Simulation summary

DFT (r2SCAN) gives tetragonal Li2AlSi3 in P-4m2 a net moment of 0.00 μB per atom.
hybrid DFT (HSE06) gives Cs2NbSbO6 in P21/m a calculated band gap of 4.45 eV.
DFT (r2SCAN) predicts that rhombohedral CeMgNi3Cu in R3m has a density of 7.75 g/cm³, a cohesive energy of 4.20 eV/atom and a states at Fermi level of 1.094 per eV per atom.
DFT (r2SCAN) predicts that tetragonal PrH3 in I4/mmm has a complexity factor with 10²⁰ electrons per cm³ at 600 K of 9.5, a complexity factor with 10²⁰ holes per cm³ at 600 K of 2.8 and a ratio of the best axis's power factor to that of a mix of grains, with electrons of 1.52.
hybrid DFT (HSE06) predicts that monoclinic LaBr4O2(ClO2) in Pc has a calculated band gap of 2.66 eV.
r2SCAN+rVV10 predicts that monoclinic Tl2Sn2S3 in C2/c has a density of 6.44 g/cm³, an energy above competing phases of -9 meV/atom and a cohesive energy of 3.47 eV/atom. In experiments on Tl2Sn2S3 (monoclinic), the density is 6.55 g/cm³ (X-ray).
r2SCAN+D4 predicts that monoclinic ZnNBr2 in P2/m has a density of 3.34 g/cm³ and an energy above competing phases of 154 meV/atom.
r2SCAN+rVV10 gives rhombohedral ordered ZrNI0.5Cl0.5 in R3m a density of 5.39 g/cm³, an energy above competing phases of 14 meV/atom and a cohesive energy of 5.97 eV/atom.
r2SCAN with independent particles and HSE06's gap, where absorption reaches 1 per μm gives monoclinic AgMoO2(AsO4) in P2_1/c (remark: by direct transitions alone, 0.08 eV above the indirect gap) a photon energy at which absorption reaches 1 per μm of 3.14 eV.
anisotropic Eliashberg theory in PBEsol predicts that YPdSi3 in I4mm has a superconducting temperature by anisotropic Eliashberg theory of 4.6 K.
DFT (r2SCAN) predicts that Y2BiO2 in I4/mmm has an energy of formation of -2.94 eV per atom.
r2SCAN+rVV10 predicts that rhombohedral TlBiS2 in R-3m (remark: without LO-TO splitting) has a top optical phonon of 246 cm⁻¹.